Task: estimate the r²SCAN+rVV10 result for a neutral S atom on C's site in hydrogen-covered (11-20) surface of 4H-SiC (calculated in a cell of 1.07 square nanometers) (remark: this method missed its lab check).
Answer: segregation energy from the fifth atomic layer to the second atomic layer (negative if favourable) -0.87 eV and segregation energy from the fifth atomic layer to the third atomic layer (negative if favourable) -0.03 eV